Calculated properties

α-CsHF2 (I4/mcm)
functional: r2SCAN
theoretical electronic band gap: 7.3 eV

tetragonal B2NP (P-4m2), -1% strain applied along the [001] axis
functional: PBE
theoretical electronic band gap: 0.5 eV

zinc telluride, under an applied pressure of 1.5 GPa
functional: HSE06@PBE
theoretical electronic band gap: 2.4 eV
measured: ZnTe (cubic, F-43m) at ambient pressure: band gap 2.2 eV (298 K)

rhombohedral MgZnO2 (R3m)
functional: PBEsol
theoretical electronic band gap: 1.6 eV
measured: Mg0.5Zn0.5O (alloy): band gap 4.5 eV (film, metastable solid solution)